Simulation summary

Compound, Symmetry, Case, Method, Remark, Result
amorphous indium gallium zinc oxide with an atomic ratio of In:Ga:Zn = 3:1:1, -, "O atom (bonded to 2 In and 1 Zn; 3.11 Å from the defect) at an O vacancy holding one H (charge -1; as H on metal; the missing O was bonded to 2 In and 1 Ga; nearest metals In at 2.0 Å, Ga at 2.2 Å, In at 2.3 Å, In at 3.4 Å and Ga at 3.6 Å)", HSE06 on r²SCAN geometries, "such values missed their lab check; a learned potential made the glass; metals trap two of the electrons, and in HSE06 such forms are almost never as stable as charge +1", ¹⁷O quadrupole coupling C_Q (eQV_zz/h) 4.71 MHz
gaseous InCl2(NH3), -, name: amminedichloroindium, binary-encounter-Bethe (BEB) theory on Hartree-Fock orbitals with an ωB97M-V threshold, this method missed its lab check, maximum total electron-impact ionization cross section 13.3 Å²
hydroxylated bixbyite In2O3(111) with 3.4 bridging OH/nm², -, "reaction O-H* + Sn(tBu)(NMe2)3 → O-Sn(tBu)(NMe2)2* + HNMe2 (first ligand exchange), 1.78 nm² cell", r²SCAN+rVV10, this method missed its lab check on barriers, "surface reaction barrier from the adsorbed reactant, E_act 0.07 eV; energy of the transition state above the separated reactants -1.79 eV; reverse barrier from the adsorbed products 0.12 eV"
orthorhombic Sb2Se3, Pnma, "Bi on Se's site, on the 4c site with 3 Sb neighbours at a mean 2.87 Å", r²SCAN+rVV10 with HSE06 band edges, "spin-orbit coupling matters here, and is left out; a lower state may be missing; this method missed its lab check", (+/-) CTL above the VBM 0.82 eV; (+/-) CTL below the CBM 0.59 eV
amorphous HfOF2, -, "reaction HfBr3* + F* + SiBr4(g) → HfBr4* + SiFBr3(g) at a top Hf atom (originally bonded to 6 F), 1.39 nm² cell", RPBE//r²SCAN+rVV10, not checked against measurements; a state may be metastable; one site of one small amorphous model, ligand uptake energy (negative = exothermic) 0.66 eV
clean Ge0.875Sn0.125(001)-(2×1) surface of a layer commensurate with the germanium lattice (−1.9% in-plane strain), -, "reaction SiH3CH3(g) → SiH2CH3* + H* (dissociative adsorption) at the two atoms of one dimer (bare Ge and bare Ge), 2.56 nm² cell", HSE06-D3(BJ)//r²SCAN+rVV10, r2SCAN+rVV10 missed its lab check on barriers; a lower path may exist; one random arrangement of the alloy, "surface reaction barrier from the adsorbed reactant, E_act 0.81 eV; energy of the transition state above the separated reactants 0.19 eV; activation energy for the back reaction 1.70 eV; overall barrier height, largest energy difference between any state and a later, higher one 0.81 eV"
the aqueous oxidation of the Ge-Te bond of GeH2(OH)-TeGeH3 (a cluster model of GeTe) by Br2, -, "3 further explicit waters, etchant at 1 mol/L, multistep oxidation", B3LYP-D4/C-PCM, this method missed its lab check, free energy rise between the two structures that determine the ωB97M-V barrier (25 °C) 31.9 kJ/mol
antipolar Pbca phase of Hf0.5Zr0.5O2 with Ba substituted on 3.12% of the cation sites and 1.56% of the O sites vacant for charge compensation, -, "clamped to the polar phase's (001) plane at +2% biaxial strain, in its own lowest orientation, one quasi-random Zr16Hf15BaO63 cell", r²SCAN+rVV10, not checked against measurements, relative energy with respect to the ferroelectric Pca2_1 film -30.9 meV per formula unit
an N dangling bond (backed by three Ga) near the interface of SiO2 on the polar faces of Al0.25Ga0.75N, -, "0.9 Å into the Al0.25Ga0.75N from interface 2, the N face, (000-1), of Al0.25Ga0.75N against SiO2, total charge 0, reaction: N-H → bare N + H on a nearby anion", r²SCAN + harmonic transition-state theory, one path at one site in one model; only H's modes are counted; no tunnelling; not checked against measurements, k_H/k_D for the forward reaction at 125 °C 4.0; k_H/k_D for the forward reaction at 400 °C 2.4; reverse H/D kinetic isotope effect at 125 °C 4.0; reverse H/D kinetic isotope effect at 400 °C 2.4
GaAs(110) (clean surface), -, "surface Ga atom (bonded to 3 As, and to Co of the adsorbate; 0.3 Å below the adsorbate-free surface's top heavy atom) beside intact adsorbed CoCp(CO)2, coverage 0.74 per nm²", HSE06 ΔSCF on r²SCAN+rVV10 geometries, "its lab check passed, but had no case like this; its calibration, in a metal, may not carry over", "Ga 2p3/2 BE (vs. E_vac of the adsorbate-free surface, one-point calibration to experiment) 1122.00 eV"
"Si(111), with one H on each top Si atom, then modified (added HCl: 3.5 per nm²)", -, "recoil ejection of H from the surface, kick along the outward normal to the H atom, which has 1 H-Si bond to the surface and lies 0.20 Å below the highest atom, 1.15 nm² cell at 0 K, one trajectory after a recoil of 4.468 eV", r²SCAN molecular dynamics, -, magnetization integrated over the atomic spheres of the H at 1.88 fs 0.00 Bohr magnetons; magnetization integrated over the atomic spheres of the H at 4.04 fs 0.00 Bohr magnetons; magnetization integrated over the atomic spheres of the H at 6.77 fs 0.23 Bohr magnetons; magnetization integrated over the atomic spheres of the H at 10.32 fs 0.32 Bohr magnetons; magnetization integrated over the atomic spheres of the H at 16.21 fs 0.36 Bohr magnetons
MoC (molybdenum monocarbide), P-6m2, "Ca diffusion by exchange with a vacancy, on Mo's site, paired with a vacancy of Mo", optB86b-vdW on r²SCAN geometries, not checked against measurements; the host rearranges differently round the pair and the lone vacancy, "vacancy–solute binding energy, positive for attraction 1.57 eV"